Computed values

| crystal | space group | method | calculated least direct gap [eV] |
|---|---|---|---|
| rubidium vanadium fluoride RbVF₄ | P4/mbm | HSE06 | 3.52 |